Fr₆Se₂IBr (P-6m2), -1% biaxial strain in the (0001) plane / r2SCAN / relative permittivity εr (electronic contribution, averaged over directions) 3.168 / directionally averaged long-wavelength refractive index 1.780
BaSr₂H₃O₃Br₃ (R3) / PBEsol / relative permittivity εr (electronic contribution, averaged over directions) 3.289 / directionally averaged long-wavelength refractive index 1.814 / birefringence (ne − no) -0.048